Simulation summary

Formula  System  Functional  Remark  Result
reduced-density amorphous InGaZnO4 (ρ = 5.24 g cm⁻³)  In atom (bonded to 6 O; to 5 O without the defect; 2.45 Å from the defect) at interstitial H (charge +1; as a hydroxyl; nearest metals In at 2.4 Å, In at 2.6 Å, Ga at 2.9 Å, Ga at 3.0 Å and Zn at 3.2 Å)  LAK on r2SCAN geometries  such values missed their lab check, which had only other elements; a learned potential made the glass  C_Q(¹¹⁵In) 209 MHz
H2 adsorbed on Si-terminated CoSi2(111) precovered with 2.0 Co(Cp) per nm²  1.49 nm² cell  optB88-vdW//rev-vdW-DF2  the same calculation in rev-vdW-DF2 missed its lab check on clean surfaces  surface binding energy of the adsorbate, Eb (negative if bound) -0.12 eV